- 4H-SiC (P63mc), S on C's site next to a vacancy of C, in its lowest form at each charge: r²SCAN (remark: not checked against measurements) relaxation volume (charge +1, Fermi level at the valence band top) 7.8 Å³, relaxation volume (charge +1, Fermi level at the conduction band bottom) 8.1 Å³, slope of the formation energy with tensile biaxial strain in the (001) plane (charge +1, Fermi level at the valence band top) -78 meV/%, slope of the formation energy with tensile strain under uniaxial stress along [100] (charge +1, Fermi level at the valence band top, minimum over orientations) -147 meV/%, slope of the formation energy with tensile strain under uniaxial stress along [100] (charge +1, Fermi level at the valence band top, maximum over orientations) 27 meV/%
- hexagonal Si3 Ti5 (P6_3/mcm), B diffusing interstitially, highest-energy TS for 3D migration, B coordination: 2 Si + 4 Ti: r²SCAN (remark: rough, from a coarse k-mesh) relaxation volume 8.7 Å³
- orthorhombic Hf1 O2 (Pca2_1), Y–C defect pair (Y_Hf–C_O), most stable configuration of each charge state: r²SCAN (remark: not checked against measurements) relaxation volume (charge 0) 9.6 Å³
- Si-I, Zn–Se defect pair (Zn_Si–Se_Si), most stable configuration of each charge state: r²SCAN relaxation volume (charge +1, Fermi level at the valence band top) 6.6 Å³, relaxation volume (charge +1, Fermi level at the conduction band bottom) 3.8 Å³, slope of the formation energy with tensile biaxial strain in the (001) plane (charge +1, Fermi level at the valence band top, minimum over orientations) -82 meV/%, slope of the formation energy with tensile biaxial strain in the (001) plane (charge +1, Fermi level at the valence band top, maximum over orientations) -34 meV/%, slope of the formation energy with tensile strain under uniaxial stress along [110] (charge +1, Fermi level at the valence band top, minimum over orientations) -55 meV/%, slope of the formation energy with tensile strain under uniaxial stress along [110] (charge +1, Fermi level at the valence band top, maximum over orientations) 8 meV/%
- wurtzite GaN (P6_3mc), Mn–Li defect pair (Mn_Ga–Li_Ga), most stable configuration of each charge state: DD-r2SCAN (remark: not checked against measurements) relaxation volume (charge -1, Fermi level at the valence band top) 0.8 Å³, relaxation volume (charge -1, Fermi level at the conduction band bottom) -5.3 Å³, slope of the formation energy with tensile biaxial strain in the (001) plane (charge -1, Fermi level at the valence band top) -42 meV/%, slope of the formation energy with tensile strain under uniaxial stress along [100] (charge -1, Fermi level at the valence band top, minimum over orientations) -44 meV/%, slope of the formation energy with tensile strain under uniaxial stress along [100] (charge -1, Fermi level at the valence band top, maximum over orientations) 1 meV/%
- wurtzite AlN (P6_3mc), vacancy–Be defect pair (v_Al–Be_Al), most stable configuration of each charge state: r²SCAN (remark: the spin is unsure; the pair may not be bound; not checked against measurements) relaxation volume (charge -2, Fermi level at the valence band top) 0.6 Å³, relaxation volume (charge -2, Fermi level at the conduction band bottom) -12.9 Å³, slope of the formation energy with tensile biaxial strain in the (001) plane (charge -2, Fermi level at the valence band top) -225 meV/%, slope of the formation energy with tensile strain under uniaxial stress along [100] (charge -2, Fermi level at the valence band top, minimum over orientations) -96 meV/%, slope of the formation energy with tensile strain under uniaxial stress along [100] (charge -2, Fermi level at the valence band top, maximum over orientations) -70 meV/%
- zincblende InP, Rh atom occupying an In lattice site, most stable configuration of each charge state: HSE relaxation volume (charge +1, Fermi level at the valence band top) -15.8 Å³, relaxation volume (charge +1, Fermi level at the conduction band bottom) -1.6 Å³, slope of the formation energy with tensile biaxial strain in the (001) plane (charge +1, Fermi level at the valence band top, minimum over orientations) 29 meV/%, slope of the formation energy with tensile biaxial strain in the (001) plane (charge +1, Fermi level at the valence band top, maximum over orientations) 80 meV/%, slope of the formation energy with tensile strain under uniaxial stress along [110] (charge +1, Fermi level at the valence band top, minimum over orientations) -16 meV/%, slope of the formation energy with tensile strain under uniaxial stress along [110] (charge +1, Fermi level at the valence band top, maximum over orientations) 45 meV/%
- bixbyite In2O3 (Ia-3), Mg on In's site next to Zn on In's site, in its lowest form at each charge: DD-r2SCAN (remark: the pair may not be bound; not checked against measurements) relaxation volume (charge -2, Fermi level at the valence band top) -6.0 Å³, relaxation volume (charge -2, Fermi level at the conduction band bottom) -17.3 Å³, slope of the formation energy with tensile biaxial strain in the (001) plane (charge -2, Fermi level at the valence band top, minimum over orientations) 66 meV/%, slope of the formation energy with tensile biaxial strain in the (001) plane (charge -2, Fermi level at the valence band top, maximum over orientations) 70 meV/%, slope of the formation energy with tensile strain under uniaxial stress along [110] (charge -2, Fermi level at the valence band top, minimum over orientations) 17 meV/%, slope of the formation energy with tensile strain under uniaxial stress along [110] (charge -2, Fermi level at the valence band top, maximum over orientations) 31 meV/%
- hexagonal N1 Ta1 (P-62m), I interstitial, another low site, I takes a site of N and pushes that atom out, I next to 5 Ta and 5 N, host Ta/N displaced off the lattice sites, 0.41 Å from the nearest ideal N site: r²SCAN (remark: rough, from a coarse k-mesh) relaxation volume 28.5 Å³
- c-BN, Si–Be defect pair (Si_B–Be_B), most stable configuration of each charge state: DD-r2SCAN (remark: not checked against measurements) relaxation volume (charge 0) 9.0 Å³, slope of the formation energy with tensile biaxial strain in the (001) plane (charge 0, minimum over orientations) -369 meV/%, slope of the formation energy with tensile biaxial strain in the (001) plane (charge 0, maximum over orientations) -345 meV/%, slope of the formation energy with tensile strain under uniaxial stress along [110] (charge 0, minimum over orientations) -194 meV/%, slope of the formation energy with tensile strain under uniaxial stress along [110] (charge 0, maximum over orientations) -166 meV/%
- θ-Al2O3 (C2/m), N–N defect pair (N_O–N_O), most stable configuration of each charge state: DD-r2SCAN (remark: not checked against measurements) relaxation volume (charge +2, Fermi level at the valence band top) 6.7 Å³, relaxation volume (charge +2, Fermi level at the conduction band bottom) 21.2 Å³, slope of the formation energy with tensile biaxial strain in the (001) plane (charge +2, Fermi level at the valence band top) -84 meV/%, slope of the formation energy with tensile strain under uniaxial stress along [100] (charge +2, Fermi level at the valence band top) 60 meV/%
- zincblende ZnS, vacancy–N defect pair (v_S–N_S), ground-state configuration along the migration path: HSE (remark: not checked against measurements) relaxation volume (charge +1, Fermi level at the valence band top) -1.7 Å³, relaxation volume (charge +1, Fermi level at the conduction band bottom) 8.4 Å³
- cubic Y2O3, Zr–Si defect pair (Zr_Y–Si_Y), most stable configuration of each charge state: DD-r2SCAN (remark: not checked against measurements) relaxation volume (charge -1, Fermi level at the valence band top) -0.6 Å³, relaxation volume (charge -1, Fermi level at the conduction band bottom) -5.2 Å³
- orthorhombic Si2 Ti1 (Cmcm), one S atom captured by the Ti monovacancy, S in 8-fold Si coordination: r²SCAN (remark: rough, from a coarse k-mesh) relaxation volume 10.0 Å³
- cubic Ag (Fm-3m), substitutional Mg solute on the Ag site at a coherent (111) twin boundary: r2SCAN (VASP) relaxation volume (far from the fault) -4.8 Å³
- ordered Hf0.5Zr0.5O2 (Pc), Y–N defect pair (Y_Hf–N_O), ordered alloy, ground-state structure in each charge state: DD-r2SCAN (remark: not checked against measurements) relaxation volume (charge +2, Fermi level at the valence band top) 11.7 Å³, relaxation volume (charge +2, Fermi level at the conduction band bottom) 16.0 Å³, slope of the formation energy with tensile biaxial strain in the (001) plane (charge +2, Fermi level at the valence band top) -264 meV/%, slope of the formation energy with tensile strain under uniaxial stress along [100] (charge +2, Fermi level at the valence band top) -56 meV/%
- cubic TaC, Au atom occupying a Ta lattice site: r²SCAN (remark: not checked against measurements) relaxation volume 4.4 Å³, slope of the formation energy with tensile biaxial strain in the (001) plane -151 meV/%, slope of the formation energy with tensile strain under uniaxial stress along [100] -64 meV/%
- orthorhombic Ir1 Si1 (Pnma), one Br atom captured by the Ir monovacancy, 6 Si and 1 Ir around the bromine atom: r²SCAN (remark: rough, from a coarse k-mesh) relaxation volume 12.8 Å³
- hexagonal C1 W1 (P-6m2), S interstitial, another low-energy configuration, substitutional S on the C sublattice with the ejected C left off-lattice, S with 6 W and 9 C neighbors and 0.05 Å from the closest C site of the perfect crystal: r²SCAN (remark: rough, from a coarse k-mesh) relaxation volume 16.5 Å³
- tetragonal Si1 Ta2 (I4/mcm), one added atom of tantalum, Si-site kick-out, with the displaced Si kept in the cell: r²SCAN relaxation volume (192-site supercell) 27.9 Å³, distance from the defect atom to the nearest Si atom 2.49 Å, Bader charge of the Ta defect atom -0.19 e
- C (Fd-3m), Pd on C's site, in its lowest form at each charge: DD-r2SCAN relaxation volume (charge +1, Fermi level at the valence band top) 12.1 Å³, relaxation volume (charge +1, Fermi level at the conduction band bottom) 13.0 Å³, slope of the formation energy with tensile biaxial strain in the (001) plane (charge +1, Fermi level at the valence band top) -633 meV/%, slope of the formation energy with tensile strain under uniaxial stress along [110] (charge +1, Fermi level at the valence band top, minimum over orientations) -363 meV/%, slope of the formation energy with tensile strain under uniaxial stress along [110] (charge +1, Fermi level at the valence band top, maximum over orientations) -263 meV/%
- zincblende Si0.5Ge0.5, vacancy–P defect pair (v_Si–P_Si), ordered alloy, ground-state structure in each charge state: HSEsol (remark: the spin is unsure; not checked against measurements) relaxation volume (charge 0) -19.3 Å³, slope of the formation energy with tensile biaxial strain in the (001) plane (charge 0, minimum over orientations) 49 meV/%, slope of the formation energy with tensile biaxial strain in the (001) plane (charge 0, maximum over orientations) 259 meV/%, slope of the formation energy with tensile strain under uniaxial stress along [110] (charge 0, minimum over orientations) -11 meV/%, slope of the formation energy with tensile strain under uniaxial stress along [110] (charge 0, maximum over orientations) 189 meV/%
- MgO (Fm-3m), F on O's site next to Ti on Mg's site, in its lowest form at each charge: HSE (remark: not checked against measurements) relaxation volume (charge 0) 8.2 Å³
- MoSi2 (I4/mmm), interstitial P, another low site, P next to 4 Si and 3 Mo, host Si displaced off the lattice sites, 0.73 Å from the nearest ideal Si site: r²SCAN (remark: rough, from a coarse k-mesh) relaxation volume 18.8 Å³